Simulation summary

DFT-r2SCAN gives La3Au2 [Fmmm] a Debye temperature (elastic) of 152.1 K.

DFT-r2SCAN gives K2MgZrS4 [P2/m] a Debye temperature (elastic) of 381.5 K.

PET-OMat-S (machine-learned potential) predicts that BaSr3Sb4H4 [P1] has a Debye temperature (elastic) of 196.2 K.

PET-OMAD-S+D3(BJ) (machine-learned potential) predicts that In5NP3As [Cm] has a Debye temperature (elastic) of 279.4 K.